Computed values

gaseous Sc(iPr)Cl2, name: dichloro(isopropyl)scandium by binary-encounter-Bethe (BEB) theory on Hartree-Fock orbitals with an ωB97M-V threshold (remark: not checked against measurements) -> maximum total ionisation cross section by electron impact 17.5 Å², position of the maximum in the electron ionisation cross-section 72 eV
gaseous SeMe(NEt2), name: (diethylamido)(methyl)selenium by binary-encounter-Bethe (BEB) theory on Hartree-Fock orbitals with an ωB97M-V threshold (remark: this method missed its lab check) -> maximum total ionisation cross section by electron impact 20.0 Å²
gaseous AsMe2(tBu), name: (tert-butyl)dimethylarsine by binary-encounter-Bethe (BEB) theory on G0W0 levels//ωB97X-D3(BJ) (remark: this method missed its lab check) -> maximum total ionisation cross section by electron impact 22.9 Å²
gaseous Sb(OMe)3, name: trimethoxoantimony by binary-encounter-Bethe (BEB) theory on Hartree-Fock orbitals with an ωB97M-V threshold (remark: this method missed its lab check) -> maximum total ionisation cross section by electron impact 16.2 Å²
gaseous Mo(cod)(CO), name: carbonyl(1,5-cyclooctadiene)molybdenum by binary-encounter-Bethe (BEB) theory on G0W0 levels//ωB97X-D3(BJ) (remark: not checked against measurements) -> maximum total ionisation cross section by electron impact 33.2 Å², position of the maximum in the electron ionisation cross-section 70 eV
gaseous Al(vinyl)2, name: divinylaluminium by binary-encounter-Bethe (BEB) theory on G0W0 levels//ωB97X-D3(BJ) (remark: this method missed its lab check) -> maximum total ionisation cross section by electron impact 14.3 Å²
gaseous Ni(CO)3(py), name: tricarbonyl(pyridine)nickel by binary-encounter-Bethe (BEB) theory on G0W0 levels//ωB97X-D3(BJ) (remark: not checked against measurements) -> maximum total ionisation cross section by electron impact 26.5 Å², position of the maximum in the electron ionisation cross-section 90 eV
gaseous SH(NEt2), name: (diethylamido)hydridosulfur by binary-encounter-Bethe (BEB) theory on G0W0 levels//ωB97X-D3(BJ) (remark: this method missed its lab check) -> maximum total ionisation cross section by electron impact 18.5 Å²
gaseous Al(OMe)3, name: trimethoxoaluminium by binary-encounter-Bethe (BEB) theory on Hartree-Fock orbitals with an ωB97M-V threshold (remark: this method missed its lab check) -> maximum total ionisation cross section by electron impact 15.3 Å²
gaseous SnF(NH2)2, name: diamidofluorotin by binary-encounter-Bethe (BEB) theory on G0W0 levels//ωB97X-D3(BJ) (remark: this method missed its lab check) -> maximum total ionisation cross section by electron impact 10.6 Å²
gaseous NH2Br, name: bromoamine by binary-encounter-Bethe (BEB) theory on Hartree-Fock orbitals with an ωB97M-V threshold (remark: this method missed its lab check) -> maximum total ionisation cross section by electron impact 6.57 Å²
gaseous PN, name: phosphorus mononitride by binary-encounter-Bethe (BEB) theory on Hartree-Fock orbitals with an ωB97M-V threshold (remark: this method missed its lab check) -> maximum total ionisation cross section by electron impact 4.95 Å²
gaseous SiCl2(OtBu), name: (tert-butoxo)dichlorosilicon by binary-encounter-Bethe (BEB) theory on G0W0 levels//ωB97X-D3(BJ) (remark: this method missed its lab check) -> maximum total ionisation cross section by electron impact 22.6 Å²
gaseous [LiI]2, name: lithium iodide dimer by binary-encounter-Bethe (BEB) theory on G0W0 levels//ωB97X-D3(BJ) (remark: this method missed its lab check) -> maximum total ionisation cross section by electron impact 15.5 Å²
gaseous Ru(NH2)3, name: triamidoruthenium by binary-encounter-Bethe (BEB) theory on G0W0 levels//ωB97X-D3(BJ) (remark: not checked against measurements) -> maximum total ionisation cross section by electron impact 16.5 Å², position of the maximum in the electron ionisation cross-section 72 eV
gaseous V(NtBu)I3, name: (tert-butylimido)triiodovanadium by binary-encounter-Bethe (BEB) theory on Hartree-Fock orbitals with an ωB97M-V threshold (remark: not checked against measurements; its ionization threshold is unsure) -> maximum total ionisation cross section by electron impact 29.5 Å², position of the maximum in the electron ionisation cross-section 66 eV
gaseous SiPhCl3, name: trichloro(phenyl)silane by binary-encounter-Bethe (BEB) theory on G0W0 levels//ωB97X-D3(BJ) (remark: this method missed its lab check) -> maximum total ionisation cross section by electron impact 26.3 Å²
gaseous AlH(vinyl), name: hydrido(vinyl)aluminium by binary-encounter-Bethe (BEB) theory on G0W0 levels//ωB97X-D3(BJ) (remark: this method missed its lab check) -> maximum total ionisation cross section by electron impact 9.42 Å²
gaseous LaO, name: lanthanum monoxide by binary-encounter-Bethe (BEB) theory on G0W0 levels//ωB97X-D3(BJ) (remark: not checked against measurements) -> maximum total ionisation cross section by electron impact 9.07 Å², position of the maximum in the electron ionisation cross-section 58 eV
gaseous Mo(CO)2(PH3), name: dicarbonyl(phosphine)molybdenum by binary-encounter-Bethe (BEB) theory on G0W0 levels//ωB97X-D3(BJ) (remark: not checked against measurements) -> maximum total ionisation cross section by electron impact 19.1 Å², position of the maximum in the electron ionisation cross-section 70 eV
gaseous LaH, name: lanthanum monohydride by binary-encounter-Bethe (BEB) theory on G0W0 levels//ωB97X-D3(BJ) (remark: not checked against measurements; spin-contaminated) -> maximum total ionisation cross section by electron impact 9.71 Å², position of the maximum in the electron ionisation cross-section 38 eV
gaseous TaH3, name: tantalum trihydride by binary-encounter-Bethe (BEB) theory on G0W0 levels//ωB97X-D3(BJ) (remark: not checked against measurements) -> maximum total ionisation cross section by electron impact 7.70 Å², position of the maximum in the electron ionisation cross-section 57 eV
gaseous Hf(NMe2)(OH)3, name: (dimethylamido)trihydroxohafnium by binary-encounter-Bethe (BEB) theory on G0W0 levels//ωB97X-D3(BJ) (remark: not checked against measurements) -> maximum total ionisation cross section by electron impact 19.7 Å², position of the maximum in the electron ionisation cross-section 80 eV
gaseous InCl3(OMe2), name: trichloro(dimethyl ether)indium by binary-encounter-Bethe (BEB) theory on Hartree-Fock orbitals with an ωB97M-V threshold (remark: this method missed its lab check) -> maximum total ionisation cross section by electron impact 19.5 Å²